DFT results

formula  space group  method  result
C$_{20}$H$_{12}$N$_{6}$O$_{2}$  P2$_{1}$/c, monoclinic  r²SCAN+rVV10  electrons per atom (filled shells, C 2p) 2.6; band centre from the valence band top (filled shells, C 2p) -4.89 eV; electrons per atom (filled shells, H 1s) 0.7; band centre from the valence band top (filled shells, H 1s) -5.77 eV; electrons per atom (filled shells, O 2p) 4.0; band centre from the valence band top (filled shells, O 2p) -6.01 eV
BaBi$_{2}$Cs$_{2}$Zn  Pmc2$_{1}$, orthorhombic  r²SCAN+rVV10  mean Bader basin volume (Cs) 41.1 Å³; mean Bader basin volume (Ba) 31.0 Å³; mean Bader basin volume (Zn) 25.5 Å³; mean Bader basin volume (Bi) 54.8 Å³